Simulation summary

cubic gallium arsenide, silver on the gallium site, net spin 1 μB at charge -1 and 0 μB at charge -2 | HSE06 | ΔQ (-1/-2) 2.10 amu^½ Å | largest shift in atomic position between the relaxed -1 and -2 charge states 0.07 Å
polar orthorhombic (Pca21) Hf0.5Zr0.5O2 with uncompensated vacancies on 1.56% of the O sites, clamped to the polar phase's (111) plane at -2% biaxial strain, in its own lowest orientation, one quasi-random Hf16Zr16O63 cell | HSE06 on r2SCAN+rVV10 geometries (remark: not checked against measurements) | highest occupied level relative to that of the polar Pca2_1 film, aligned at the anions 0.00 eV | E_CBM − E_CBM(polar Pca21 film), aligned at the anions 0.00 eV
amorphous In-Zn oxide (In:Zn = 2:1), O atom (of a hydroxyl; neighbours In at 2.17 Å (which has 5 O), In at 2.19 Å (6 O); H at 0.991 Å; 0.99 Å from the defect) at interstitial H (charge +1; as a hydroxyl; nearest metals In at 2.4 Å, In at 2.7 Å, In at 2.8 Å, In at 2.9 Å and In at 3.3 Å) | r2SCAN with half a core hole (remark: such values missed their lab check; a learned potential made the glass) | change in oxygen K-edge X-ray absorption onset energy from that of the same atom without the defect 1.70 eV | ΔE_centroid (O K-edge XAS, relative to the same atom without the defect) 1.48 eV
tetragonal AlGaSb2 in P-4m2, tetragonal, vanadium on the gallium site, an ordered alloy, in the growth that favours it most, with chemical potentials relative to the elements of -0.36 eV for V and -0.29 eV for Ga | r2SCAN+rVV10 with HSE06 band edges (remark: the defect may not keep this charge in a larger cell; not checked against measurements) | E_form at the VBM (q = -2) 3.94 eV
a regular As-As bond with added 2 H near the interface of Al2O3 on As-terminated In0.5Ga0.5As(001), 1.2 Å into the In0.5Ga0.5As from interface 2, the lower As-terminated (001) face of In0.5Ga0.5As against Al2O3 | HISS (remark: one site in one model; shallow levels aren't counted) | lowest-energy charge state over the entire In0.5Ga0.5As bandgap 0.00 e
elementary step HCOOH* → COOH* + H* on PF3-covered Rh(111) with 3.0 preadsorbed PF3 per nm², 1.01 nm² cell | rev-vdW-DF2 (remark: this method missed its lab check on clean surfaces' barriers; any barrier to entering the layer is left out) | Ea,app (from the gas-phase reactant) -0.39 eV
cubic aluminum antimonide in F-43m, cubic, substitutional O on the Sb site at the Al-core 30° Shockley partial, Burgers vector 1/6⟨112⟩, line along ⟨110⟩, glide plane (111), core structure: glide set, with its core atoms paired along the line, one defect per 17.5 Å of line | r2SCAN (remark: this method missed its lab check in Si; includes the potential of a charged line, which depends on the cell) | defect–dislocation binding energy at EF = EV + 0.14 eV, positive for attraction 1.28 eV | defect–dislocation binding energy at EF = EV + 1 eV, positive for attraction 0.92 eV
Si4O5N2/Si(001) interface, O atom (bonded to 2 Si at 1.61 to 1.64 Å with an angle of 147°; 2.4 Å from the defect's centre; 0.6 Å into the amorphous Si4O5N2 from the interface) at a regular Si-Si bond with added F (charge 0; spin moment 1 μB; 0.9 Å into the Si from the interface) in a stack | PBEsol ΔSCF on HSE06 geometries (remark: atoms' shifts narrowly missed their lab check; one small model of the interface; the mean of any spin-split line; a bond of the stack has broken) | O 1s core-level shift relative to the same atom in the defect-free structure -0.03 eV
rearranged amorphous Si3N4 with NH2 and NH groups, one impact of a neutral 25 eV Ne atom, incident along the normal, aimed at a point 0.1 Å from the highest Si atom, on a line that passes 0.60 Å from H 0.7 Å above the top and 0.66 Å from N at the top, slab at 0 K, depths below the host's highest atom, negative above it | r2SCAN molecular dynamics (remark: one trajectory, not a mean; a learned potential made the glass) | kinetic energy of the substrate at t = 27.4 fs 14.45 eV | kinetic energy of the substrate at t = 36.4 fs 10.75 eV | kinetic energy of the substrate at t = 48.4 fs 7.73 eV | kinetic energy of the substrate at t = 59.7 fs 8.78 eV | kinetic energy of the substrate at t = 70.5 fs 6.18 eV | kinetic energy of the substrate at t = 80.2 fs 7.44 eV
Ru(0001), with a quarter layer of O in hcp hollows (2×2), C atom (in CH3; bonded to 3 H, and to Ru of the surface) of reacted ZnMe2 (split into CH3Zn (on Ru) and CH3 (on Ru)), coverage 0.99 per nm² | r2SCAN ΔSCF on r2SCAN+rVV10 geometries (remark: not checked against measurements; other products may be lower) | ΔBE(C 1s) + Φ(adsorbate-free surface), relative to C coordinated to 3 H and one Zn in gaseous ZnMe2 -2.03 eV | initial-state part of the C 1s shift (relative to C bonded to 3 H and Zn in gaseous ZnMe2, after adding the adsorbate-free surface's work function) 0.96 eV | final-state (screening) part of the C 1s shift (relative to C bonded to 3 H and Zn in gaseous ZnMe2, after adding the adsorbate-free surface's work function) -2.99 eV
RhSi in Pnma, interstitial Mg | r2SCAN (remark: not checked against measurements; it pushes an atom of Si off its site) | E_sol(Mg) vs. bulk Mg 2.81 eV
a-In–Ga–Zn–O with cation ratio In:Ga:Zn = 3:1:2, O atom (neighbours Ga at 1.85 Å (which has 3 O), Zn at 1.95 Å (4 O), In at 2.08 Å (5 O); 3.04 Å from the defect) at an O vacancy with one H 2.2 Å away (charge 0; as H on metal; the missing O was bonded to 2 In and 1 Ga; the metals nearest to the vacant site are Ga at 1.7 Å, In at 2.0 Å, In at 2.4 Å, Ga at 3.4 Å and Zn at 3.5 Å) | LAK on r2SCAN geometries (remark: not checked against measurements; a learned potential made the glass; this form is never the stable one in HSE06) | ¹⁷O Fermi contact term -55.5 MHz | smallest-magnitude principal component of the oxygen-17 hyperfine interaction -46.7 MHz | intermediate-magnitude principal value of the ¹⁷O hyperfine tensor -46.7 MHz | principal ¹⁷O HFCC (largest in magnitude) -73.1 MHz